First-principles data

Co₃GaAl₂In (space group C2/m, no. 12), -4.5% (001) biaxial strain / SCAN+rVV10 / net magnetic moment 0.17 μB per atom
CsK₂InBr₄ (space group I4/mmm, no. 139), P = 1 GPa / HSE06 / change in volume -6.000 %